{"formula": "4H-SiC", "sg": "P63mc", "case": "interstitial Ni, 4H polytype, charge +2, spin 1, about C3v symmetry, nucleus: C with 4 Si at 1.88 to 1.90 Å, 5.0 Å from the atom with the most spin, mean of 6 alike", "xc": "HSE", "carbon-13 contact hyperfine coupling [MHz]": 1.52, "b(¹³C) (where A∥ = a + 2b) [MHz]": 0.30, "Voronoi spin population of the atom [electrons]": 0.004, "p-projected spin magnetization within the atom's PAW sphere [electrons]": 0.002}
{"formula": "amorphous phase of In-Ga-Zn-O with 1:1:4 cation stoichiometry", "case": "O atom (bonded to 1 In, 1 Ga and 1 Zn; to 1 In, 1 Ga and 2 Zn without the defect; 3.06 Å from the defect) at an O vacancy (charge +2; the missing O was bonded to 1 In and 3 Zn; nearest metals Zn at 1.9 Å, Zn at 2.1 Å, In at 2.2 Å, Zn at 2.5 Å and Zn at 3.6 Å)", "xc": "r²SCAN", "remark": "such values missed their lab check; a learned potential made the glass", "oxygen-17 quadrupolar coupling C_Q [MHz]": 3.58, "quadrupolar asymmetry parameter ηQ": 0.51}